With SevenNet-l3i5 (machine-learned potential), we obtain for BaPbRu$_2$O$_6$ (I-42m) a volume of 13.1 Å³/atom. With PBE, we obtain for BiSbO$_4$ (P-4m2) (at 4 gigapascals) a lattice constant a of 3.652 Å, a lattice constant c of 5.772 Å, a density of 8.513 g/cm³, a mean distance to the nearest neighbour of 2.172 Å, a shortest distance from Sb to its first shell of neighbours of 2.069 Å and a longest distance from Sb to its first shell of neighbours of 2.069 Å. With PBEsol, we obtain for Pb$_2$SnNbO$_6$ (P4/mmm) an energy of formation of -1.77 eV/atom. With r2SCAN, we obtain for Nb$_3$Ta$_3$PtAl (R3) a lattice constant a of 7.317 Å, a lattice constant c of 8.960 Å, a density of 12.51 g/cm³, a mean distance to the nearest neighbour of 2.650 Å, a shortest distance from Pt to its first shell of neighbours of 2.871 Å and a longest distance from Pt to its first shell of neighbours of 2.906 Å.